Formula & Case & Theory & Remark & Trap energy E$_T$ − E$_v$ in In$_{0.5}$Ga$_{0.5}$As band-edge reference, vertical transition -2 → -3 [eV] & Relaxation energy after the vertical transition from charge -2 to -3 [eV] & Trap energy E$_T$ − E$_v$ in In$_{0.5}$Ga$_{0.5}$As band-edge reference, vertical transition -3 → -2 [eV] & Relaxation energy after the vertical transition from charge -3 to -2 [eV] & ΔQ (-2/-3) [amu^½ Å] \\
\hline
near-interface V_As at the cation-terminated In$_{0.5}$Ga$_{0.5}$As(001)/Al$_2$O$_3$ interface & at a depth of 4.8 Å in In$_{0.5}$Ga$_{0.5}$As from interface 2 with Al$_2$O$_3$, bottom In$_{0.5}$Ga$_{0.5}$As(001) face with cation termination, site with bonds to 2 Ga and 2 In & hybrid DFT (HSE06) & one site in one model; one charge is only metastable; the defect moves or rebonds away from this site; includes a wider rearrangement of the stack; not converged with the cell's size; this method missed its lab check; includes rebonding & 1.28 & 0.26 & 0.74 & 0.28 & 7.1 \\